effective-mass theory with HSE06 parameters and dopant level run on Ge-doped GaAs (1.5×10¹⁴ cm⁻³) under +0.4% strain (remark: the next with an even envelope) finished: separation from the next energy level = 17.2 meV
effective-mass theory with HSE06 parameters and dopant level run on B-doped Si with a dopant concentration of 3×10¹⁴/cm³ and −0.55% strain (remark: the next with an even envelope) finished: separation from the next energy level = 15.8 meV
VASP (r2SCAN) run on Be-doped InP (2×10¹⁴ cm⁻³) under +0.5% strain (remark: the next with an even envelope) finished: separation from the next energy level = 22.9 meV
VASP (PBEsol) run on GaP doped with cadmium to 3×10¹⁶ cm⁻³ and strained by +0.6% (remark: the next with an even envelope) finished: separation from the next energy level = 31.9 meV
effective-mass theory with HSE06 parameters and dopant level run on +0.39%-strained GaP with Be doping of 1×10¹⁵ cm⁻³ (remark: the next with an even envelope) finished: separation from the next energy level = 22.4 meV
VASP (r2SCAN) run on +0.43%-strained GaP with Mg doping of 1×10¹⁵ cm⁻³ (remark: the next with an even envelope) finished: separation from the next energy level = 24.8 meV
VASP (r2SCAN) run on InP with 1.2×10¹⁵ cm⁻³ Cd at +0.56% strain (remark: the next with an even envelope) finished: separation from the next energy level = 26.4 meV
VASP (PBEsol) run on AlAs doped with magnesium to 1.2×10¹⁶ cm⁻³ and strained by +0.44% (remark: the next with an even envelope) finished: separation from the next energy level = 17.6 meV